Computed values

Q³ α-cristobalite SiO$_{2}$(101) surface (4.9 SiOH nm⁻²), band of the bend of OH bonded to Hf (2 modes per cell) at the reacting site before the step Hf-O-H* + Hf(NMe2)4 → Hf-O-Hf(NMe2)3* + HNMe2 (earlier: HfCl4 binds at O-H and loses Cl as HCl, then H2O replaces the grafted group's Cl with OH, releasing HCl (three times)), A$_{cell}$ = 1.6 nm² by r2SCAN+rVV10 (remark: such values missed their lab check in r2SCAN+rVV10; less sure, as it couples to atoms that were held) → ν̃_harm of the band's lowest-wavenumber component 625 cm⁻¹, harmonic frequency ω of the band's highest-frequency mode 653 cm⁻¹
bare monoclinic HfO2(-111), band of the rock of CH3 bonded to N (mixed with the antisymmetric N-C stretch of CH3 bonded to N; the 3rd highest in wavenumber of 3 such; 5 modes per cell) at the reacting site after the step SiMe2(NMe2)2 → SiMe2(NMe2)* + NMe2*, 1.3 nm² cell by r2SCAN+rVV10 (remark: such values missed their lab check in r2SCAN+rVV10; the product may have lower forms) → ν̃_harm of the band's lowest-wavenumber component 1065 cm⁻¹, harmonic frequency ω of the band's highest-frequency mode 1140 cm⁻¹
Ru(0001) with a (2×2) O adlayer at quarter-monolayer coverage in hcp hollows, band of the antisymmetric C-H stretch of CH3 bonded to O (2 modes per cell) at the reacting site after the step MeOH → OMe* + H* (MeOH dissociates at a bond to H), A$_{cell}$ = 1.0 nm² by r2SCAN+rVV10 (remark: such values missed their lab check in r2SCAN+rVV10; the product may have lower forms) → ν̃_harm of the band's lowest-wavenumber component 3098 cm⁻¹, harmonic frequency ω of the band's highest-frequency mode 3104 cm⁻¹